DFT results

LDA+SOC predicts that ZrNi4Sn in F-43m has a density of states within about 0.2 eV of the Fermi level of 1.012 states/eV per atom.
MGGAC predicts that Ga3NPSb in P3m1 (+2.25% [0001]/[11-20] shear strain) has a density of states within about 0.2 eV of the Fermi level of 0.129 states/eV per atom.